DFT results

r²SCAN with HSE06 band edges run on rhombohedral gallium aluminum fluoride (GaAlF6) (space group R-3, no. 148), Ti_Al finished: ε(0/+) − E_v = 5.61 eV, E_c − ε(0/+) = 3.32 eV, ε(-/0) − E_v = 8.62 eV, E_c − ε(-/0) = 0.30 eV
r²SCAN with HSE06 band edges run on tetragonal silver mercury aluminum sulfide (AgHg2AlS4) (space group I-42m, no. 121), La_Hg, in the growth limit that most favours this defect finished: defect formation enthalpy with the Fermi energy at midgap = 0.76 eV
r²SCAN with HSE06 band edges run on C40 CrSi2 (space group P6_222, no. 180), B_Si, in the growth limit that most favours this defect (remark: further charges may be stable) finished: defect formation enthalpy with the Fermi energy at midgap = 0.95 eV
HSE06 run on c-Si, nearest-neighbor O_i–N_Si pair finished: E_b for N_Si^• + O_i^× → (N_Si-O_i)^• (> 0 is attractive) = 0.79 eV, E_b for N_Si^× + O_i^× → (N_Si-O_i)^× (> 0 is attractive) = 0.95 eV, E_b for N_Si′ + O_i^× → (N_Si-O_i)′ (> 0 is attractive) = 0.91 eV
HSE06 run on tetragonal strontium indium tantalum oxide (Sr2InTaO6) (space group I4/m, no. 87), V_Sr (remark: further charges may be stable; The perfect crystal gains by a distortion that a defect or a carrier set off in another calculation, so it is probably unstable at 0 K, and these numbers are for the undistorted form) finished: ε(3+/4+) − E_v = 0.27 eV, E_c − ε(3+/4+) = 5.63 eV, ε(2+/3+) − E_v = 0.65 eV, E_c − ε(2+/3+) = 5.25 eV, ε(2-/2+) − E_v = 1.03 eV, E_c − ε(2-/2+) = 4.87 eV
r²SCAN with HSE06 band edges run on orthorhombic Bi2GeO5 (space group Cmc2_1, no. 36), Sn_Bi, in the growth limit that most favours this defect finished: defect formation enthalpy with the Fermi energy at midgap = 1.46 eV
r²SCAN+rVV10 run on Ba2Sb (space group I4/mmm), (101) surface, ending in Ba over Ba and Sb and, on the other side, ending in Ba over Sb finished: mean surface excess energy per unit area = 0.53 J m⁻², mean direction-averaged surface stress (tensile positive) = 0.7 N/m
r²SCAN run on chalcopyrite-type CuPN2, neutral V_Cu, Cu-rich growth conditions finished: formation energy = -0.32 eV
r²SCAN run on m-ZrO2, Ga_Zr finished: ε(-/0) − E_v = 0.15 eV
r²SCAN run on alpha-Cu(IO3)2, (100)-oriented surface, O-terminated, with O and O beneath finished: sphere-integrated magnetisation of the outermost copper atoms = 0.65 μB
HSE06 run on tetragonal strontium beryllium nitride (SrBe2N2) (space group I4/mcm, no. 140), La_Sr finished: ε(0/+) − E_v = 3.02 eV, E_c − ε(0/+) = 0.04 eV
DD-RSH-CAM run on Mg4TiN4 (space group P-1), interstitial H finished: ε(-/+) − E_v = 2.52 eV, E_c − ε(-/+) = 0.73 eV
r²SCAN with HSE06 band edges run on 4H-SiC (space group P6_3mc, no. 186), Ge_C, 2b site (1/3, 2/3, 0.44) (remark: further charges may be stable) finished: ZPL position for electron capture by a center of charge +1 = 2.49 eV, relaxation energy for electron capture in charge state +1 = 0.28 eV, mean phonon energy of the q → q − 1 electron-capture transition with q = +1 = 87 meV, lower bound on the HR factor for electron capture at charge +1 = 3.2, classical electron capture barrier for charge state +1 = 4.45 eV, luminescence band maximum for radiative capture of an electron by the defect with charge +1 = 2.21 eV
HSE06 run on AgScSnS4 (space group Imma), (001) surface, ending in Sn2S4 over Ag, from the bulk band edges finished: ionization potential = 6.34 eV
r²SCAN+rVV10 with HSE06 band edges run on tetragonal magnesium gallium tin arsenide (MgGa2SnAs4) (space group I-42m, no. 121), Al_Mg, in the growth limit that most favours this defect finished: formation energy (charge +1, Fermi level at VBM) = -0.63 eV, formation energy (charge 0, Fermi level at VBM) = 0.53 eV
r²SCAN with HSE06 band edges run on monoclinic bismuth molybdenum oxide (Bi10Mo3O24) (space group C2, no. 5), Bi_i, in the growth limit that most favours this defect (remark: further charges may be stable) finished: defect formation enthalpy with the Fermi energy at midgap = 1.78 eV